Simulation summary

With LAK on r2SCAN geometries, we obtain for an In atom (neighbours O at 2.05, 2.06, 2.10, 2.23 and 2.25 Å; nearest metal In at 3.24 Å; 4.91 Å from the defect) at an O vacancy (charge +1; the missing O was bonded to 2 Ga and 1 Zn; nearest metals Ga at 1.6 Å, Zn at 1.7 Å, Ga at 2.1 Å, Zn at 3.6 Å and Zn at 3.6 Å) in a-InGaZnO4 (cooling rate 3 K/ps) (remark: a learned potential made the glass; this form is never the stable one in HSE06) a local s spin magnetization inside the PAW sphere of 0.002 electrons, a p spin population ρ_p inside the atom's PAW sphere of 0.001 electrons and a local d spin magnetization in the PAW sphere of 0.000 electrons.